Calculated properties

compound & symmetry & system & theory & remark & result \\
\hline
gaseous GaMe2(OEt)⁺ & - & doublet, cation of: ethoxodimethylgallium & ωB97X-D3(BJ) & - & Ga partial atomic charge (Hirshfeld) 0.66 e; Hirshfeld charge on each CH3 ligand -0.01 e; Hirshfeld partial charge of the ethoxo group 0.36 e; Hirshfeld spin density on Ga 0.01; Hirshfeld fragment spin population per methyl ligand 0.02; ethoxy group spin population (Hirshfeld) 0.95 \\
Mo3Si & Pm-3n & off-center H on Si's site & RPBE & not checked against measurements & ΔEf relative to the most stable H site (Mo-rich limit set by E_f = 0 for a native defect) 0.25 eV; ΔEf relative to the most stable H site (Si-rich limit set by E_f = 0 for a native defect) 2.86 eV; defect formation energy relative to the lowest-energy H site, with chemical potentials halfway between their extremes 1.56 eV \\
Br(ads) on Mo(321) & - & - & optB88-vdW//rev-vdW-DF2 & the same calculation in rev-vdW-DF2 missed its lab check & chemisorption or physisorption energy (negative if bound) -4.24 eV; reaction energy of formation from gaseous HBr and gaseous H₂ -2.61 eV \\
one Li atom on a free-standing trigonal-prismatic (1H) MoS₂ monolayer lacking one S atom in the upper face and the S atom directly beneath it & - & - & rev-vdW-DF2 on r²SCAN+rVV10 geometries & not checked against measurements; the path crosses beside the opening & penetration barrier through the sheet from the landing site 4.48 eV \\
amorphous Al₂O₃ surface bearing 7.2 OH groups per nm² & - & reaction WF6 → WF5* + F* at a full inhibitor layer of aniline (bound by aniline + OH* → C6H6N* + H2O; 4.5 per nm²), 1.11 nm² cell, gas at 10 Pa & transition-state theory on r²SCAN+rVV10 & not checked against measurements; a higher saddle may lie on the way; one patch of a glass that a learned potential made; the slab has a lower form; with estimated vibrations & log10(A / s⁻¹) for the reaction from the adsorbed state at 400 °C 10.7; log10 of the rate constant from the adsorbed state in s⁻¹ at 400 °C -5.8 \\
thermal ALD of NiSi on Ni/Si-terminated NiSi(111) from Ni(Me-amd)2, then SiH4 & - & doses: 10 Pa for 2 s then 100 Pa for 10 s, with 5 s purges, Me-amd: N,N'-dimethylacetamidinate & a mean-field microkinetic model on optB88-vdW//rev-vdW-DF2 (worse than guessing on published processes) & this model missed its lab check; growth from the precursor alone may be false; the precursor already loosens a ligand as it lands; the model has no sink for the precursor's carbon, so any that stays limits growth; saturation is unsure, as dense layers rebuild the surface; unlimited, CVD-like growth from an endless supply of gas, off the film's composition, with solid C favoured; not yet steady & net Ni GPC at 200 °C 0.88 atoms/nm²; net Si GPC at 200 °C 1.8 atoms/nm² \\
monoclinic ZrO₂ & - & (Va_O + F_O) complex, charge +1, on the O site with 4 Zr at 2.15 to 2.27 Å and the O site with 3 Zr at 2.05 to 2.16 Å, atom: Zr with 5 O at 2.05 to 2.21 Å and 1 F at 2.17 Å, 2.2 Å from the defect & DFT-r2SCAN & - & ground-state Bader charge of Zr 2.32 e; change in Zr Bader charge relative to the perfect crystal -0.34 e \\
monoclinic HfO2 & P21/c & Cu on Hf's site, charge 0, spin 1/2, about C1 symmetry, nucleus: Hf with 7 O at 2.04 to 2.24 Å, 2.09 Å from the atom with the most spin & PBEsol on HSE06 geometries & hardly checked against measurements for such a metal; a lower, rearranged state exists; the isotropic part lacks core polarization & ¹⁷⁷Hf Fermi contact hyperfine interaction -15.6 MHz; b(¹⁷⁷Hf) in A∥ = a + 2b -0.46 MHz \\
tetragonal (P42/nmc) ZrO2 with Ba on 3.12% of the cation sites and compensating vacancies on 1.56% of the O sites & - & clamped to the polar phase's (001) plane at -3% biaxial strain, in its own lowest orientation, one quasi-random Zr31BaO63 cell & r²SCAN+rVV10 & not checked against measurements & shortest axis of the pseudocubic unit cell 4.910 angstrom; middle pseudocubic lattice parameter 5.133 angstrom; longest edge of the pseudocubic cell 5.276 angstrom \\
otherwise H-saturated 4H-SiC(112̄0) & - & reaction SiHCl(g) → SiHCl* (addition to dangling bonds; one Si atom bonds to the bare site) at a bare Si atom, a neighbouring C bears H, 1.07 nm² cell & r²SCAN+rVV10 & not checked against measurements & E_rxn (product vs. separated reactants) -2.39 eV \\
gaseous GeH2I⁻ & - & singlet, anion of: iodogermyl radical & ωB97X-D3(BJ) & - & zero-point vibrational energy 0.373 eV \\
TiB & Pnma, No. 62 & (011) top surface, current along [01-1], single crystal with fully diffuse surfaces & r²SCAN + a Boltzmann size-effect model & not checked against measurements; its bulk resistivity comes from a calculation that missed its lab check & line resistivity at 295 K (5 nm CD, aspect ratio 1) 42.8 μΩ cm; line resistivity at 295 K (10 nm CD, aspect ratio 1) 30.2 μΩ cm; line resistivity at 295 K (20 nm CD, aspect ratio 1) 23.9 μΩ cm \\
gas-phase dissociative electron attachment e⁻ + PbMe → Pb + CH3⁻ & - & - & r²SCAN-D4//ωB97X-D3(BJ) & not checked against measurements; an atom's spin-orbit lowering may be too small & thermochemical threshold at 0 K 1.58 eV \\
amorphous oxide with a metal composition of In:Ga:Zn = 2:1:2 & - & O atom (bonded to 3 In; 3.94 Å from the defect) at interstitial H (charge +1; as a hydroxyl; nearest metals Ga at 2.4 Å, In at 2.4 Å, In at 2.7 Å, Zn at 2.8 Å and Zn at 3.0 Å) & LAK on r²SCAN geometries & such values missed their lab check; a learned potential made the glass & NQCC C_Q for ¹⁷O 4.41 MHz \\
dissociative electron attachment to gas-phase NiCl₂(PH₃) producing NiCl₂⁻ and PH₃ & - & - & r²SCAN-D4//ωB97X-D3(BJ) & not checked against measurements & thermochemical threshold at 0 K -1.75 eV \\
gaseous Zn2(C7H16NO)2(Et)2 in the saturated vapor over solid Zn2(C7H16NO)2(Et)2 (C7H16NO has SMILES CN(C)CCC(C)(C)[O-]) & - & molecular crystal, space group P21/c, 2 formula units per primitive cell & r²SCAN+rVV10//rev-vdW-DF2 & the same calculation in rev-vdW-DF2 missed its lab check on differences between like compounds; melting and decomposition are ignored & equilibrium mole fraction at the temperature corresponding to a vapor pressure of 1 mmHg 1 \\